| Crystal | Symmetry | System | Method | Remark | Result |
|---|---|---|---|---|---|
| TiMoN2(11-20) surface | P-6m2 | 5.8 Å thick film | GGA-PBE | - | theoretical band gap 0.00 eV |
| Sn3S5Se | P3m1 | neutral vacancy on the tin sublattice (site 1 of 3), 36-atom supercell, elemental reference states | PBE+D3 | doubtful: it includes the strain energy of another functional's geometry | defect formation energy 3.42 eV |
| Sc2TiSiO7(010) surface | Cm | 13.0 Å thick film | GGA-PBEsol | - | mean distance to the nearest neighbour 1.777 Å; distance between the film's outermost nuclei 12.02 Å; shortest distance between two atoms 1.626 Å |
| ordered HfTe0.25Se1.5S0.25 | P3m1 | - | MACE-MPA-0+D3(BJ) (machine-learned potential) | - | energy of formation -1.35 eV/atom |